compound & space group & system & method & remark & result & experimental value \\
\hline
Rh5CuAl4 (110) & P4/mmm & t_film = 8.4 Å & HSE06 & - & vacuum work function 4.69 eV & - \\
Hf3PTe3 & P2_1/m & - & PBEsol & - & electronic density of states near the Fermi level (within about 0.4 eV) 0.371 states/eV per atom & - \\
KMgSbCl6 & P312 & - & r²SCAN+D3(BJ) & - & electron effective mass m* 1.37 mₑ & - \\
PdNi2Zn3 (110) & P4/mmm & t_film = 7.8 Å & HSE06 & - & calculated band-gap energy 0.00 eV & - \\
BaLaNO (100) & Pca2_1 & t_film = 7.4 Å & PBEsol & - & surface energy per unit area 0.62 J/m^2 & - \\
Cs2GeF2Cl4 & I4/mmm & - & HSE06 & - & formation energy per atom -1.95 eV/atom & - \\
monoclinic sodium antimony disulfide (001) & - & t_film = 14.2 Å & PBEsol & - & conduction band minimum below the vacuum level 4.19 eV & - \\
Fr2Pd3Te4 & Fmmm & Cs-for-Fr substitution (Cs_Fr), 1-in-8 replacement & r2SCAN & - & ΔE_sub -0.11 eV & - \\
Sr3PtGa3Ge2 (10-10) & P-62m & t_film = 6.2 Å & r2SCAN & - & surface energy per unit area 0.88 J/m^2 & - \\
CdZnS2 & Cm & Bi-for-Cd substitution (Bi_Cd) (site 1 of 2), 1-in-8 replacement & r²SCAN+rVV10 & - & ΔE_sub 2.54 eV & - \\
Zr3PdNiCuAl3 & P-6 & neutral native Zr interstitial (Zr_i), cell size N_atoms = 27 & r2SCAN & - & greatest distance moved by any host atom 1.187 Å & - \\
Ir3Si & I4/mcm & - & mBEEF & doubtful: it includes the strain energy of another functional's geometry & formation energy per atom -0.36 eV/atom & formation enthalpy -36.7 kcal/mol, or -0.398 eV/atom (298 K) \\